{"compound": "orthorhombic Ca2VO3", "space_group": "Immm, No. 71", "system": "-1.6% uniaxial strain along [010]", "method": "DFT-HSE06", "lattice parameter a [Å]": 3.276, "lattice parameter b [Å]": 4.561, "lattice constant c [Å]": 9.798, "calculated density [g/cm³]": 4.063, "average nearest-neighbor distance ⟨dNN⟩ [Å]": 2.253, "minimum distance from O to its nearest neighbors [Å]": 2.225}
{"compound": "rhombohedral BaNi2Cd", "space_group": "R-3m, No. 166", "method": "DFT-r2SCAN", "lattice parameter a [Å]": 4.435, "lattice constant c [Å]": 16.12, "calculated density [g/cm³]": 6.661, "average nearest-neighbor distance ⟨dNN⟩ [Å]": 2.652}
{"compound": "tetragonal Al4Si", "space_group": "I4/m, No. 87", "method": "DFT-r2SCAN", "lattice parameter a [Å]": 6.242, "lattice constant c [Å]": 3.954, "calculated density [g/cm³]": 2.932, "average nearest-neighbor distance ⟨dNN⟩ [Å]": 2.784}
{"compound": "NaAgF6", "space_group": "R-3m", "system": "at 1.5 GPa", "method": "DFT-r2SCAN", "lattice parameter a [Å]": 7.249, "lattice constant c [Å]": 6.623, "calculated density [g/cm³]": 4.046, "average nearest-neighbor distance ⟨dNN⟩ [Å]": 1.980, "average Na-site bond length (12 nearest neighbors) [Å]": 2.657}